Computed values

| Compound | Space group | Functional | Result |
|---|---|---|---|
| CuPt2TiO7 | P2/m | r2SCAN+U | density 8.48 g/cm³; states at Fermi level 0.075 per eV per atom |
| Cu2 Mg1 O4 Pt1 | P2/m | r2SCAN+U | density 7.27 g/cm³; energy above competing phases 36 meV/atom |
| MgGaSbSe | Pmm2 | r2SCAN+rVV10 | density 4.45 g/cm³; energy above competing phases 83 meV/atom; cohesive energy 3.34 eV/atom |
| B2 F7 N1 O2 | C2 | r2SCAN+rVV10 | density 2.35 g/cm³; energy above competing phases 6 meV/atom; cohesive energy 4.66 eV/atom |